crystal; system; method; remark; isotropic ¹¹⁵In hyperfine coupling [MHz]; principal ¹¹⁵In hyperfine value (smallest in size) [MHz]; principal ¹¹⁵In hyperfine value (middle in size) [MHz]; principal ¹¹⁵In hyperfine value (largest in size) [MHz]
amorphous InGaZnO4 of low density (4.75 g/cm³); "In atom (neighbours O at 2.09, 2.09, 2.13 and 2.13 Å; nearest metal Zn at 3.16 Å; 1.95 Å from the defect) at an O vacancy (charge +1; the missing O was bonded to 2 In and 1 Ga; nearest metals Ga at 1.7 Å, In at 2.0 Å, In at 2.3 Å, Ga at 3.3 Å and Zn at 3.8 Å)"; HSE06 on r²SCAN geometries; "not checked against measurements; a learned potential made the glass; this method's Ga and In couplings were 30 to 70% too small in two measured radicals; the isotropic part lacks core polarization; this form is never the stable one in HSE06"; 1183; 1134; 1141; 1273